First-principles data

LaY2Ni3In3 [Amm2]
functional: r2SCAN
lightness (L*): 79
CIELAB a*: 1
CIE 1976 b* coordinate: 4
chroma (C*ab): 4